formula; symmetry; case; functional; remark; VBM depth below vacuum [eV]
Sr₂P₄O₁₂·6H₂O(010) slab; P1̄, triclinic; outermost layer 2 H, subsurface H and O, from the bulk band edges; HSE06 hybrid DFT; -; 7.99
HgAg₂SiTe₂Se₂(001) slab; C2, monoclinic; outermost layer a half-occupied layer of Hg, subsurface Te, from the bulk band edges; HSE06 hybrid DFT; -; 5.41
La4Cu3MoO12; P21/m; (001) surface, ending in O over La2MoO5, from the bulk band edges; r2SCAN meta-GGA; -; 5.26
K2B12F12; C2/c; (110) surface, ending in 2 F (out of 3 F) over half a plane of K, F (out of 3 F) and 2 B, from the bulk band edges; HSE06 hybrid DFT; -; 7.11
scheelite ThGeO₄(110) slab; -; outermost layer 2 O, subsurface ThGe, from the bulk band edges; r2SCAN meta-GGA; -; 7.18
MnCa₂O₄(110) slab; I4/mmm, tetragonal; outermost layer a half-occupied layer of O, subsurface Ca₂MnO₂, from the bulk band edges; r2SCAN+U; -; 6.29
DyLiP₄O₁₂(201̄) slab; C2/c, monoclinic; outermost layer O, subsurface O and P, from the bulk band edges; HSE06 hybrid DFT; 4f levels left out; 11.12
InSm₃S₆(110) slab; Pnnm, orthorhombic; outermost layer InS₂ (out of In₂S₂), subsurface S, from the bulk band edges; HSE06 hybrid DFT; 4f levels left out; 6.63
anti-Ruddlesden–Popper Ca₄As₂O(101) slab; -; outermost layer Ca, subsurface As, from the bulk band edges; r2SCAN meta-GGA; -; 3.04
BaBi2O4; C2/m; (001) surface, ending in O over BaBi, from the bulk band edges; HSE06 hybrid DFT; -; 5.34
GeSi3; P-4m2; (100) surface, ending in half a plane of Si over GeSi, from the bulk band edges; HSE06 hybrid DFT; -; 5.47
SnBaO₂(100) slab; P2₁/c, monoclinic; outermost layer O, subsurface Sn and O, from the bulk band edges; HSE06 hybrid DFT; -; 5.57